DFT results

[r2SCAN+rVV10] bare InAs(110), etch step HBr(g) → Br (on 1 In) + H (on 1 As) (HBr splitting its H-Br bond, starting over In and As), 1.57 nm² cell: ZPE correction to the activation energy from the adsorbed state = -0.08 eV, ΔZPE of the transition state relative to the separated reactants = -0.05 eV, ZPVE correction to the adsorption energy before reaction = 0.03 eV, ZPE correction to the reaction energy (separated reactants → product) = 0.06 eV
[r2SCAN+rVV10] α-cristobalite SiO2(101) with 4.9 single silanols per nm², etch step (*O)Si(OH)3 + HF(g) → *OH + SiF(OH)3(g) (HF breaking the last Si-O back bond; once the site has reacted with 2 H2O), 1.63 nm² cell: zero-point energy correction to the barrier relative to the adsorbed reactant = -0.06 eV, ΔZPE (separated reactants → TS) = 0.04 eV, change in zero-point energy upon adsorption, before reaction = 0.1 eV, ZPE(separated products) − ZPE(separated reactants) = -0.01 eV